Q: What does RPBE//rev-vdW-DF2 give for the elementary step Sc(CH$_{3}$NCH$_{2}$)* → Sc* + CH$_{3}$NCH$_{2}$* on the Al/Sc-terminated Al$_{3}$Sc(111) slab (remark: this method puts whole depositions too far uphill)?
A: The energy change of the surface reaction, each species adsorbed on its own is 0.53 eV.

Task: estimate the optB88-vdW//rev-vdW-DF2 result for the formation of HfN* and Cl* from adsorbed HfNCl on (100)-oriented HfN with Hf/N surface termination (remark: this method puts whole depositions too far uphill; the program warned about an electronic state).
Answer: energy change of the surface reaction, each species adsorbed on its own 0.36 eV

Task: estimate the rev-vdW-DF2//r2SCAN+rVV10 result for the reaction HfCl4 → HfCl4* (between the inhibitors) at a full inhibitor layer of butanal (bound by butanal → C4H7O* + ½ H2; 5.6 per nm²), less one molecule per cell, on clean TiN(100) (supercell area of 1.78 nm²) (remark: not checked against measurements).
Answer: reaction energy with the products still adsorbed, referenced to the separated reactants -1.50 eV

Q: What does rev-vdW-DF2 give for cyclo[C(C(C)(CH$_{3}$))CHCHC(C)CHCH]* → cyclo[C(C(C)(CH$_{3}$))CHCC(C)CHCH]* + H* on Ru(10-11) (remark: not checked against measurements)?
A: The energy change of the surface reaction, each species adsorbed on its own is 0.06 eV.

Task: estimate the optB88-vdW//rev-vdW-DF2 result for the reaction cyclo[CH(SiH)CHCHCHCH]* → cyclo[CH(Si)CHCHCHCH]* + H* on Si-terminated hexagonal MoSi2(10-11) (remark: not checked against measurements).
Answer: energy change of the surface reaction, each species adsorbed on its own -0.47 eV

Q: What does r2SCAN+rVV10//rev-vdW-DF2 give for the reaction MoCp(CO)(NO)* → MoCp(CO)* + NO* on Mo(321) (remark: this method puts whole depositions too far uphill)?
A: The energy change of the surface reaction, each species adsorbed on its own is -0.33 eV.

Q: What does rev-vdW-DF2 give for the reaction Ta(NH3)Cp(CO)2* → Ta(NH3)Cp(CO)* + CO* on N-terminated ε-TaN(10-11) (remark: this method puts whole depositions too far uphill; a bond is so stretched that an adsorbate may be little more than its pieces; a pose with a barely broken bond is lower)?
A: The energy change of the surface reaction, each species adsorbed on its own is -0.46 eV.

Task: estimate the r2SCAN+rVV10//rev-vdW-DF2 result for SiI$_{2}$OCH$_{3}$(a) → SiIOCH$_{3}$(a) + I(a) on the Si-terminated (10-12) face of TaSi$_{2}$ (remark: not checked against measurements; a pose with a barely broken bond is lower; the surface itself rearranges).
Answer: energy change of the surface reaction, each species adsorbed on its own -0.43 eV

Q: What does r2SCAN+rVV10//rev-vdW-DF2 give for the elementary step SiH$_{2}$Cl$_{2}$* → SiHCl$_{2}$* + H* on the Si-terminated (210) surface of HfSi (cell with b < c < a) (remark: not checked against measurements)?
A: The energy change of the surface reaction, each species adsorbed on its own is -0.14 eV.

Task: estimate the optB88-vdW//rev-vdW-DF2 result for CH$_{3}$CH$_{2}$NHCH$_{3}$(ads) → CH$_{3}$CHNHCH$_{3}$(ads) + H(ads) on Ni-terminated δ-Ni$_{2}$Si(100) (axes b < a < c) (remark: not checked against measurements).
Answer: energy change of the surface reaction, each species adsorbed on its own 0.52 eV

Task: estimate the optB88-vdW//rev-vdW-DF2 result for the decomposition of chemisorbed or physisorbed RhI$_{3}$ to surface-bound RhI$_{2}$ and I on Al/Rh-terminated RhAl(110) (remark: this method puts whole depositions too far uphill).
Answer: energy change of the surface reaction, each species adsorbed on its own -0.22 eV

Task: estimate the rev-vdW-DF2 result for the reaction cyclo[CH2CH2CH2CH2CH]* → cyclo[CH2CH2CH2CHCH]* + H* on Si-terminated IrSi(011) (axes b < a < c) (remark: not checked against measurements).
Answer: energy change of the surface reaction, each species adsorbed on its own 0.35 eV